DFT results

| Formula | Case | Functional | Remark | Local s spin magnetization inside the PAW sphere [electrons] | p spin population ρ_p inside the atom's PAW sphere [electrons] | Atomic d spin population ρ_d within the PAW radius [electrons] |
|---|---|---|---|---|---|---|
| a-InGaZnO4 (low density, 5.24 g/cc) | In atom (neighbours O at 2.05, 2.07 and 2.14 Å; nearest metal Zn at 3.25 Å; 3.18 Å from the defect) with the most spin in its sphere at an O vacancy holding one H (charge 0; as H on metal; the missing O was bonded to 2 Ga and 2 Zn; nearest metals Ga at 1.7 Å, Zn at 2.5 Å, Ga at 2.9 Å, In at 3.3 Å and Zn at 3.5 Å) | HSE06 on r2SCAN geometries | a learned potential made the glass; this form is never the stable one in HSE06 | 0.206 | 0.102 | 0.002 |